FeCoSi (space group Pnma) by GGA-PBEsol -> ΔEf -0.46 eV per atom